Calculated properties

PET-OMat-S (machine-learned potential) run on orthorhombic AlGa₂N₃ (space group Imm2, No. 44), under biaxial strain of +1% in the (001) plane finished: lowest optical phonon at the zone centre (negative if imaginary) = 175.3 cm⁻¹
SevenNet-l3i5 (machine-learned potential) run on cubic Mo₃Al (space group Fm3̄m, No. 225) finished: volume = 15.5 Å³ per atom